Simulation summary

[RPBE//rev-vdW-DF2] elementary step Si3H8* ⟶ SiH3SiH2* + SiH3* on NiSi2(111) (Si termination) precovered with 5.2 CH2CHCH2/nm², 1.15 nm² cell (remark: the layer has a lower arrangement that the search missed; the surface itself rearranges; the search may have missed a lower arrangement of the layer; no saddle, and the path may rise further): maximum energy along the proposed reaction path, relative to the gas-phase reactant = 3.42 eV
[RPBE//rev-vdW-DF2] O2 adsorbed on Ru(10-15) precovered with 1.8 PhEt per nm², 1.69 nm² cell, PhEt: ethylbenzene (remark: the same calculation in rev-vdW-DF2 missed its lab check on clean surfaces; an adsorbed state may be short-lived; only a state on top of the layer, and a chemisorbed one may have been missed; it may split as it lands): binding energy to the surface (negative if bound) = -0.08 eV
[ωB97M-V/C-PCM//B3LYP-D4] aqueous-phase reaction of HF plus H3PO4 with the low-k SiCOH model cluster Si(CH3)(OH)2–OSiH3 that breaks the Si–O bond, 3 further explicit waters, etchant at 1 mol/L, its parts already together, associative path (remark: this method missed its lab check): Gibbs energy change ΔG for forming the prereaction complex from the separated reactants at 25 °C = 25.7 kJ mol⁻¹
[HSE06 on r2SCAN geometries] amorphous gallium-zinc oxide (1:5 Ga:Zn), Zn atom (bonded to 4 O; to 3 O without the defect; 3.34 Å from the defect) at interstitial H (charge +1; as a hydroxyl; nearest metals Zn at 2.4 Å, Zn at 2.4 Å, Zn at 2.5 Å, Zn at 2.5 Å and Zn at 2.7 Å) (remark: such values missed their lab check; a learned potential made the glass; the sign means little, as η is near 1): electric quadrupole interaction constant C_Q(⁶⁷Zn) = -37.3 MHz